Calculated properties

## Zr3TiS8, sheet
r²SCAN results
hole effective mass (harmonic mean over directions): 0.254 m_0

## ScZnAlO4 in R3m, -3.6% biaxial strain in the (0001) plane
GGA-PBEsol results
remark: doubtful
hole effective mass (harmonic mean over directions): 1.793 m_0

## tetragonal Al₅InN₆ in P4/mmm
r²SCAN results
hole effective mass (harmonic mean over directions): 0.449 m_0

## rhombohedral ScGaAl₂O₆ in R3, +2.4% biaxial strain in the (10-10) plane
LDA results
remark: doubtful
hole effective mass (harmonic mean over directions): 1.211 m_0

## monoclinic HfZrGe₂O₈ in P2, +2.25% shear strain between [010] and [001]
GGA-PBEsol results
remark: doubtful
hole effective mass (harmonic mean over directions): 1.665 m_0

## monoclinic Sn₃GeS₈ in P2/m, on the lattice of Sn3GeSe8
PBE+D3 results
remark: doubtful
hole effective mass (harmonic mean over directions): 0.507 m_0

## half-Heusler ScPtSb in F-43m
r²SCAN results
hole effective mass (harmonic mean over directions): 0.215 m_0

## cubic MgCdIn₄O₈ in F-43m, on the lattice of MgCdGa4O8
rSCAN results
remark: doubtful
hole effective mass (harmonic mean over directions): 6.327 m_0

## orthorhombic Hf₂ZrTiO₈ in C222, +3.6% biaxial strain in the (001) plane
GGA-PBEsol results
remark: doubtful
hole effective mass (harmonic mean over directions): 1.951 m_0

## tetragonal LiZnPS₄ in I-4
mBJ results
hole effective mass (harmonic mean over directions): 1.188 m_0

## tetragonal MnCd₂S₃ in I-4m2
GGA-PBEsol results
remark: doubtful
hole effective mass (harmonic mean over directions): 1.567 m_0

## orthorhombic Ta₂O₅ in Pmmn, -0.75% biaxial strain in the (100) plane
GGA-PBE results
hole effective mass (harmonic mean over directions): 2.232 m_0
strain energy per atom: 1.955 meV atom⁻¹
average in-plane normal stress (+ tensile, − compressive): -2.614 GPa

## orthorhombic Sc₂GaAlN₄ in Imm2
r²SCAN results
hole effective mass (harmonic mean over directions): 0.368 m_0

## delafossite AuAlO₂ in R-3m
GGA-PBE results
remark: doubtful
hole effective mass (harmonic mean over directions): 0.459 m_0

## orthorhombic BaNiF₄ in Cmc2₁, +1.5% uniaxial strain along [100]
vdW-DF results
remark: doubtful
hole effective mass (harmonic mean over directions): 3.522 m_0

## triclinic LiBiV₄O₁₂ in P-1
LAK results
hole effective mass (harmonic mean over directions): 1.152 m_0